| crystal | space group | case | experiment | functional | remark | result |
|---|---|---|---|---|---|---|
| Nb2CN | R-3m | - | - | PBE | - | mean density of states in a window of roughly ±0.4 eV centred on E_F 0.423 states/eV per atom |
| Nb2TiHf3N6 | #12 | under uniaxial strain of -3% in the [001] direction | - | TPSS | - | mean density of states in a window of roughly ±0.4 eV centred on E_F 0.352 states/eV per atom |
| Si8C7Ge | #6 | uniaxially strained by +1.5% along [010], zero transverse strain | - | PBEsol | - | mean density of states in a window of roughly ±0.4 eV centred on E_F 0.077 states/eV per atom; elastic strain energy 2.925 meV per atom; uniaxial tensile stress (negative in compression) 5.466 GPa |
| ReW2TaSe8 | #25 | uniaxially strained by +1.6% along [001], zero transverse strain | - | PBE | - | mean density of states in a window of roughly ±0.4 eV centred on E_F 0.365 states/eV per atom |
| Sn2SiGe3 | Cm | - | - | LDA | - | mean density of states in a window of roughly ±0.4 eV centred on E_F 0.107 states/eV per atom |
| Mn3CdTe4 | #164 | ISPIN = 1 | - | PBE | - | mean density of states in a window of roughly ±0.4 eV centred on E_F 0.996 states/eV per atom; energy difference ΔE with respect to the ferromagnetically initialised state 576.4 meV per Mn atom |
| Ta3NbCo8 | R3m | - | - | PBE | - | mean density of states in a window of roughly ±0.4 eV centred on E_F 1.486 states/eV per atom; spin polarization near E_F -10.02 %; largest atomic spin magnetic moment 0.334 μ_B |
| Co2FeWP2 | #26 | - | - | PBE | - | mean density of states in a window of roughly ±0.4 eV centred on E_F 0.749 states/eV per atom; spin polarization near E_F -11.31 %; largest atomic spin magnetic moment 2.011 μ_B |
| NbTa2HfO8 | #44 | - | - | rSCAN | - | mean density of states in a window of roughly ±0.4 eV centred on E_F 0.290 states/eV per atom |
| NbMo3N4 | P-6m2 | +1% biaxial strain in the (0001) plane | - | PBE | doubtful: the average over energy may be far from the value at the Fermi level itself, and can even change the other way | mean density of states in a window of roughly ±0.4 eV centred on E_F 0.464 states/eV per atom |
| ZrTi5N6 | #164 | - | - | LDA | - | mean density of states in a window of roughly ±0.4 eV centred on E_F 0.418 states/eV per atom |
| V3Ga3P8 | #174 | - | - | LDA | - | mean density of states in a window of roughly ±0.4 eV centred on E_F 0.437 states/eV per atom |
| NiCo4Si10 | #166 | +2.4% (10-10) biaxial strain | - | LDA | - | mean density of states in a window of roughly ±0.4 eV centred on E_F 0.286 states/eV per atom; average of the two in-plane principal stresses (tension taken as positive) 7.276 GPa |
| MoWN2 | #156 | +1.5% (0001) biaxial strain | - | PBE | - | mean density of states in a window of roughly ±0.4 eV centred on E_F 0.394 states/eV per atom; average of the two in-plane principal stresses (tension taken as positive) 8.227 GPa |
| NbMoW2Se8 | #156 | at 4 gigapascals | - | r²SCAN+rVV10 | - | mean density of states in a window of roughly ±0.4 eV centred on E_F 0.204 states/eV per atom |
| delta-molybdenum mononitride | #186 | - | - | LDA | - | mean density of states in a window of roughly ±0.4 eV centred on E_F 0.408 states/eV per atom |
| PtW3S5Se3 | #156 | - | - | r2SCAN | - | mean density of states in a window of roughly ±0.4 eV centred on E_F 0.217 states/eV per atom |
| ScB5N6 | #156 | - | - | PBE+D3(BJ) | doubtful: the average over energy may be far from the value at the Fermi level itself, and can even change the other way | mean density of states in a window of roughly ±0.4 eV centred on E_F 0.105 states/eV per atom |
| AlMn | P4/mmm | - | AlMn (τ, P4/mmm): ordered moment = 1.94 μB (for Mn) | LDA | not the ground state | mean density of states in a window of roughly ±0.4 eV centred on E_F 1.539 states/eV per atom; largest atomic spin magnetic moment 1.541 μ_B |
| GeSi11C2 | #160 | -2.4% (0001) biaxial strain | - | PBE | - | mean density of states in a window of roughly ±0.4 eV centred on E_F 0.132 states/eV per atom |
| Ti7ZrN8 | #10 | - | - | PBEsol | - | mean density of states in a window of roughly ±0.4 eV centred on E_F 0.399 states/eV per atom |
| PdPtMn2 | #47 | under uniaxial strain of +3.6% in the [100] direction | - | PBE | doubtful: the run may have ended in a false, metastable or unconverged electronic or spin state | mean density of states in a window of roughly ±0.4 eV centred on E_F 0.449 states/eV per atom |
| Sn2CuPd | #156 | cell parameters taken from AuCuSn2 | - | PBEsol | - | mean density of states in a window of roughly ±0.4 eV centred on E_F 0.432 states/eV per atom |
| PdFe3Li3O8 | #166 | -1.6% (0001) biaxial strain | - | LDA | - | mean density of states in a window of roughly ±0.4 eV centred on E_F 0.715 states/eV per atom; spin polarization near E_F -1.79 %; largest atomic spin magnetic moment 3.548 μ_B |
| FeZnO2 | #47 | - | - | PBE | - | mean density of states in a window of roughly ±0.4 eV centred on E_F 0.609 states/eV per atom; largest atomic spin magnetic moment 3.472 μ_B |
| VTi6C2N5 | #160 | +1.5% (0001) biaxial strain | - | PBE | - | mean density of states in a window of roughly ±0.4 eV centred on E_F 0.403 states/eV per atom |
| Hf2CN | #47 | - | - | r2SCAN | - | mean density of states in a window of roughly ±0.4 eV centred on E_F 0.210 states/eV per atom; E − E(Pm ordering) -2.584 meV per atom |
| Al4FeHgSe8 | #216 | cell parameters taken from HgFeAl4S8 | - | r²SCAN+rVV10 | - | mean density of states in a window of roughly ±0.4 eV centred on E_F 0.174 states/eV per atom; spin polarization near E_F -87.21 %; largest atomic spin magnetic moment 3.217 μ_B |
| HfZrN2 | P3m1 | at 3 GPa | - | PBEsol | - | mean density of states in a window of roughly ±0.4 eV centred on E_F 0.251 states/eV per atom |
| ReMo3S4Se4 | #6 | -1.2% (001) biaxial strain | - | LDA | - | mean density of states in a window of roughly ±0.4 eV centred on E_F 0.233 states/eV per atom |
| Fe3TeO6 | R-3 | - | - | LAK | not the ground state | mean density of states in a window of roughly ±0.4 eV centred on E_F 0.267 states/eV per atom; spin polarization near E_F -91.26 %; largest atomic spin magnetic moment 3.740 μ_B |
| Al12Hf3Sc | #99 | under uniaxial strain of -1% in the [001] direction | - | PBE | - | mean density of states in a window of roughly ±0.4 eV centred on E_F 0.297 states/eV per atom; elastic strain energy 0.911 meV per atom; uniaxial tensile stress (negative in compression) -1.822 GPa |